First-principles data

GGA-PBEsol gives Ru substituting for Rh (site 1 of 3) in Sr2LaRh4Sb3 (space group C222) (1 in 12) a cell length a of 6.390 Å, a cell parameter along the b axis of 6.413 Å, a cell parameter along the c axis of 11.03 Å, a doped-site bond distance d$_{avg}$, averaged over the 4 nearest neighbours of 2.632 Å and a lattice volume change on a per-atom basis of -0.250 %.
r²SCAN gives a neutral Se vacancy defect (VSe) (site 2 of 3) in MgZn$_7$S$_5$Se$_3$ (space group P3m1) (48-atom cell) an avg. 1NN radial relaxation around the defect (+ outward, − inward) of -0.378 Å and a largest displacement magnitude among host-lattice atoms of 0.430 Å.
r2SCAN+SOC gives a neutral Pd vacancy defect (VPd) in ZrPtPdIn (space group F-43m) (32-atom cell) a density of states within about 0.4 eV of the Fermi energy of 0.562 states/eV per atom.
r2SCAN+SOC predicts that a Sn dopant on a Ge site (SnGe) (4-fold site) in Y$_2$Co$_4$GaGe$_3$ (space group C222) (1 in 9) has a ΔE$_{sub}$ of 0.74 eV.
HSE predicts that a (010)-oriented slab of FrNa$_2$Bi (about 8 Å thick (on the ordered crystal's own axes)) (remark: doubtful: this k-mesh is coarse for a metal) has an ionization potential (IP) of 2.92 eV.
GGA-PBEsol predicts that TaCo4Al5 (space group P4/mmm) (remark: without LO-TO splitting) has a top zone-centre optical mode of 413 1/cm.
HISS+SOC gives La$_2$NiCuGe$_2$(11-20) (space group P-6m2) (4.2 Å film) a density of states within about 0.2 eV of the Fermi energy of 0.359 states/eV per atom.
rVV10 gives PdTeO$_3$ (space group P2$_1$/m) a hole conductivity effective mass (directional harmonic mean) of 1.821 m_e, an isotropic shear modulus μ (Hill approximation) of 19.93 GPa, an E$_{Hill}$ of 51.87 GPa and an isotropic Poisson ratio (VRH) of 0.301.
PBEsol+DMFT gives a sheet of Ni2PTe2 (space group P63/mmc) (3 layers) a maximum PM-phase persistent d-shell moment of 0.058 μ_B, a highest instantaneous on-site magnetic moment of the d electrons of 1.016 μ_B and a quasi-particle mass in units of the bare band mass of 1.134.
LAK gives the neutral He interstitial (He$_{\mathrm{i}}$) in RbC$_3$O$_3$ (space group C2/m) (28-atom cell) a median energy of optical excitations of 1.751 eV.
BEEF-vdW predicts that CoCuSn$_6$(10-10) (space group R-3) (7.0 Å film) has an electron work function of 4.28 eV.
HISS gives SrS$_3$(100) (space group Aea2) (10.1 Å film) an electron affinity χ of 2.85 eV.
LDA predicts that a nanosheet of CBiO$_3$ (space group R-3m) (2 layers) has an ionization potential (IP) of 5.73 eV.
PET-OMAD-S (machine-learned potential) gives WMo$_3$Ru$_4$ (space group P-6m2) a volume of 14.3 Å3/atom.
HSE predicts that AuCu$_2$Zn(110) (space group Pmmm) (4.4 Å film) has a theoretical E$_{gap}$ of 0.00 eV.
r2SCAN+rVV10 gives ZrNb$_2$Mo$_2$(001) (space group Cmcm) (9.3 Å film) a density of states within about 0.2 eV of the Fermi energy of 1.124 states/eV per atom.
GGA-PBEsol gives a Pb dopant on an Al site (PbAl) (site 3 of 4) in TiCo$_2$Ni$_3$Al$_4$ (space group P4mm) (1 in 16) a density of states within about 0.4 eV of the Fermi energy of 0.685 states/eV per atom.
r2SCAN+rVV10 gives Li substituting for Mg (4-fold site) in Mg3BN3 (space group P4/mmm) (1 in 24) a theoretical ε(lowest unoccupied) − ε(highest occupied) of 0.000 eV.
r²SCAN gives a Fe dopant on a Rh site (FeRh) in ZrRhP (space group Pnma) (1 in 8) a density of states within about 0.4 eV of the Fermi energy of 0.351 states/eV per atom.
GGA-PBEsol gives AlIr$_{2}$HfSr (1 0 0) (space group I-4m2) (film 4.2 angstroms in thickness) an electron work function of 3.35 eV.
GW (G0W0 from r2SCAN) predicts that Cs2SiF6 (space group Fm-3m) has a theoretical widest gap in the density of states around E$_F$ of 11.29 eV and a theoretical ε(lowest unoccupied) − ε(highest occupied) of 11.29 eV.
AM05 predicts that a Sb dopant on a Sn site (SbSn) (site 2 of 3) in MgLa$_2$Sn$_8$ (space group Cmmm) (1 in 24) has a density of states within about 0.4 eV of the Fermi energy of 0.540 states/eV per atom.
vdW-DF-cx gives VIr$_3$In$_2$(101) (space group P4/mmm) (8.4 Å film) an electron work function of 4.03 eV.
PET-OMat-S (machine-learned potential) gives the (11-20) surface of La5NS4 (space group R-3m) (4.0 Å film) a surface energy γ of 0.79 J/m².